[LDA (VWN)] MnFePt2 (I-4m2), -0.5% uniaxial strain along [001]: theoretical energy band gap = 0.00 eV